Q: What does r²SCAN+rVV10 give for the reaction (O)2Hf(NEtMe)2* + H2O → (O)2Hf(NEtMe)(OH)* + HNEtMe (co-reactant's ligand exchange; following O-H* + Hf(NEtMe)4 → O-Hf(NEtMe)3* + HNEtMe and then O-H* + O-Hf(NEtMe)3* → (O)2Hf(NEtMe)2* + HNEtMe; the grafted Hf is bonded to three O of the surface) on hydroxylated monoclinic-phase HfO$_{2}$ ($\bar{1}$11), OH site density 2.3 per nm² terminal plus 2.3 per nm² bridging (slab model with a 1.31 nm² lateral cell) (remark: not checked against measurements)?
A: The precursor-state adsorption energy before reaction (negative = bound) is -1.40 eV, the overall reaction energy, from separated reactants to separated products is 0.04 eV, the reaction energy from separated reactants to separated products, best site found is -0.71 eV, the energy change from separated reactants to products still adsorbed on the surface is -1.34 eV and the E$_{des}$ of the gaseous product is 1.38 eV.

Task: estimate the ωB97M-V//PBE0-D3(BJ) result for the gas-phase reaction Al(CH3O)Cl2 → Al(HCHO)Cl2 + H (remark: not checked against measurements).
Answer: 298 K enthalpy of reaction 399.4 kJ/mol

Q: What does DD-r²SCAN give for the complex formed by an interstitial O atom and Al on the Si site in beta-trisilicon tetranitride (ground-state configuration in each charge state) (remark: not checked against measurements)?
A: The charge-state transition level (-/0) referenced to the VBM is 1.17 eV, the pressure coefficient of the (0/-1) transition level relative to the valence band maximum is -1 meV/GPa and the pressure coefficient of E$_{C}$ − ε(0/-1) is 15 meV/GPa.

Task: estimate the PBE0-D3(BJ)//ωB97X-D3(BJ) result for the CHClBr⁻ + H dissociation channel of electron attachment to an isolated CH$_{2}$ClBr molecule (remark: not checked against measurements).
Answer: 0 K thermochemical limit for the reaction 2.55 eV